1. Hg<sub>5</sub>S<sub>3</sub>SeTe (space group #160): PBEsol (remark: doubtful) density of states within about 0.2 eV of the Fermi level 0.356 states/eV per atom
2. BaHfS<sub>3</sub> (space group #148): TASK electron effective mass 1.18 electron masses
3. LaAlP2O6 (space group R-3m), at 5 GPa: mTASK (remark: doubtful) electron effective mass 7.30 electron masses
4. AgSO<sub>4</sub> (space group #82): r2SCAN+SOC (remark: doubtful: a missing or small moment may come from starting with too little spin, or none) calculated band gap 0.00 eV
5. SrCaPb<sub>2</sub>Te<sub>4</sub> (space group #74): LDA calculated smallest direct gap 1.751 eV
6. CaLi (space group #221): r2SCAN formation energy 0.00 eV per atom
7. Ta<sub>5</sub>Bi (space group #65): r2SCAN+D3(BJ) (remark: doubtful: it includes the strain energy of another functional's geometry) formation energy 0.13 eV per atom
8. Ni<sub>2</sub>PtCu<sub>4</sub>Al<sub>3</sub> (space group #156), 8 GPa: r2SCAN lattice constant a 3.950 Å, lattice constant c 9.719 Å, density 8.188 g/cm³, mean distance to the nearest neighbour 2.355 Å, shortest distance from Pt to its first shell of neighbours 2.518 Å, longest distance from Pt to its first shell of neighbours 2.877 Å
9. UNI, sheet: HSE06 ionization energy 4.22 eV
10. Sr3Ni2O5 (space group Cmmm): PBEsol+DMFT largest lasting moment of a d shell in the paramagnet 1.784 μB, largest instantaneous moment of a d shell 1.851 μB
11. Y2Cr2C3 (space group C2/m), +2% biaxial strain in the (001) plane: LDA density of states within about 0.2 eV of the Fermi level 0.686 states/eV per atom
12. anti-ReO3 Cu<sub>3</sub>N, under +1.8% shear between [001] and [110]: r2SCAN energy relative to the unstrained cell 0.277 meV/atom, shear stress 0.364 GPa
13. Cu<sub>2</sub>SnP<sub>2</sub> (space group #122): PBEsol volume 17.9 Å³ per atom
14. InGa<sub>4</sub>P<sub>3</sub>Sb<sub>2</sub> (space group #44), +1.6% [001] uniaxial strain: N12 (remark: doubtful: the gap is so narrow that the bands may be crossed or inverted) calculated smallest direct gap 0.110 eV
15. In2S3 (space group R-3c): LDA (remark: doubtful: the gap is so narrow that the bands may be inverted) hole mass (harmonic mean over directions) 0.658 m_e
16. Hf<sub>3</sub>ZrSe<sub>3</sub>Te<sub>5</sub> (space group #156), 2 GPa: HSE06+D3(BJ) volume 25.1 Å³ per atom
17. Hf<sub>2</sub>CuCo<sub>3</sub> (space group #194): PET-OMat-S (machine-learned potential) elastic constant C44 25.65 GPa, Poisson's ratio (Hill average) 0.372, longitudinal speed of sound in a polycrystal 4.284 km/s, transverse speed of sound in a polycrystal 1.935 km/s, elastic Debye temperature 270.7 K
18. TiPo (space group P63/mmc): PET-MAD-S 1.6 (machine-learned potential) (remark: without LO-TO splitting) highest zone-center phonon 183 cm⁻¹
19. ZrW<sub>2</sub>TaSi<sub>4</sub> (space group #12): PET-OMat-S (machine-learned potential) shear modulus (Hill average) 52.75 GPa, Young's modulus (Hill average) 143.2 GPa, Poisson's ratio (Hill average) 0.357, longitudinal speed of sound in a polycrystal 4.911 km/s, transverse speed of sound in a polycrystal 2.317 km/s, elastic Debye temperature 308.8 K
20. Ge2S3H2 (space group R-3), +0.75% biaxial strain in the (0001) plane: evGW@r2SCAN calculated smallest direct gap 5.369 eV
21. CaSn<sub>2</sub>O<sub>5</sub> (space group #15): PBEsol+D3 volume 13.9 Å³ per atom
22. Sr<sub>2</sub>LaMn<sub>2</sub>O<sub>7</sub> (space group #107), AFM stacking of FM (100) layers: PBEsol magnetic moment 0.00 μB per atom
23. Al<sub>8</sub>P<sub>7</sub>As (space group #42): evGW0@r2SCAN calculated smallest direct gap 2.437 eV
24. D022 VPt<sub>3</sub> (space group #139), +2.4% equibiaxial strain in (001), other strain components zero: SevenNet-0 (machine-learned potential) energy relative to the unstrained cell 27.90 meV/atom, mean in-plane stress, positive in tension 11.57 GPa
25. Rh4Zn3As (space group I4/mmm): PBEsol lowest optical phonon at the zone centre (negative if imaginary) 102.7 cm⁻¹
26. SrCu (space group #194): PET-OMAD-S (machine-learned potential) shear modulus (Hill average) 12.57 GPa, Young's modulus (Hill average) 32.16 GPa, elastic constant C11 50.47 GPa, elastic constant C12 18.56 GPa, elastic constant C13 8.97 GPa, elastic constant C33 45.77 GPa
27. BaRhIrSn2 (space group I-4m2), +2.4% biaxial strain in the (100) plane, other dimensions held: optB88-vdW density of states within about 0.2 eV of the Fermi level 0.468 states/eV per atom
28. MnAl<sub>2</sub>Ge (space group #63), ε<sub>biax</sub> = -1.5% in the (010) plane: SCAN+rVV10 calculated band gap 0.00 eV
29. Cu<sub>3</sub>Ga<sub>2</sub>Sb (space group #123): AM05 density of states within about 0.2 eV of the Fermi level 0.400 states/eV per atom
30. Pb<sub>2</sub>CdSnS<sub>4</sub> (space group #99), ε<sub>biax</sub> = +0.5% in the (001) plane: PBE0 calculated band gap 1.07 eV
31. MnPdNiGa (space group #119): SCAN density of states within about 0.2 eV of the Fermi level 0.346 states/eV per atom, mean Fermi velocity 6.136 10⁵ m/s, spin polarisation near the Fermi level 2.68 %, largest spin moment on one atom 3.800 μB
32. Ru3Co2Al5 (space group P2/m): LDA (remark: doubtful: it includes the strain energy of another functional's geometry) formation energy -0.63 eV per atom